First-principles data

## bare Ru(0001) vs. methylated amorphous SiO$_{2}$ standing in for SiOCH, σ(Si-CH$_{3}$) = 2.8 nm⁻², σ(OH) = 1.4 nm⁻², initial uptake of bis(ethylcyclopentadienyl)ruthenium after the inhibitor benzaldehyde (100 Pa; a full layer wherever it stays), precursor at 10 Pa
transition-state theory on r2SCAN+rVV10 (no better than guessing on published processes) results
remark: this method missed its lab check on sticking probabilities; first steps on ideal surfaces, not a film's selectivity; one patch of a glass that a learned potential made; the limits are for a further step that takes 1 s or no time; the slab may have a lower form; this approach missed its lab check on selectivity; uptake on Ru(0001) is rough; uptake on SiOCH is rough
lower limit of log10 of the uptake rate on Ru(0001) over that on SiOCH (150 °C): 2.3
upper limit of log10 of the uptake rate on Ru(0001) over that on SiOCH (150 °C): 6.2